First-principles data

Task: estimate the PBEsol result for NbCu2Ir [P4/mmm, No. 123].
Answer: resistivity at 300 K 32.3 μΩ cm

Q: What does PBEsol give for rock-salt lanthanum antimonide (remark: doubtful)?
A: The resistivity at 300 K is 38.5 μΩ cm.

Q: What does PBEsol give for PdPtSn2 [P-3m1, No. 164]?
A: The resistivity at 300 K is 8.7 μΩ cm.

Task: estimate the PBEsol result for strontium monosilicide [Cmcm, No. 63] (cell parameters taken from CaSi).
Answer: resistivity at 300 K 35.9 μΩ cm

Task: estimate the PBEsol result for CsCl-type LuAu (remark: doubtful).
Answer: resistivity at 300 K 18.6 μΩ cm

Task: estimate the r2SCAN result for B2 TiRu [Pm-3m, No. 221].
Answer: resistivity at 300 K 5.3 μΩ cm

Q: What does PBEsol give for Hf2Au [I4/mmm]?
A: The resistivity at 300 K is 27.5 μΩ cm.

When unstrained LaIn3 (AuCu3 type, Pm-3m) is measured, the resistivity is 15.7 μΩ cm (single crystal, 300 K, four-probe dc).
Q: What does PBEsol give for LaIn3 [Pm-3m, No. 221] (ε_[110] = +1.5%, uniaxial)?
A: The resistivity at 300 K is 16.5 μΩ cm.